Simulation summary

formula & theory & remark & reaction energy at infinite separation of the adsorbed species [eV] \\
\hline
surface reaction B2(ads) → 2 B(ads) on Si-terminated WSi$_{2}$(112) (tetragonal phase) & rev-vdW-DF2 & not checked against measurements; an adsorbed atom has sunk below the surface & 0.24 \\
step TiF$_{2}$* + H* → TiF* + HF* on the Al-terminated γ-TiAl(110) surface & RPBE//rev-vdW-DF2 & this method puts whole depositions too far uphill; may include the slab's own magnetism & 2.18 \\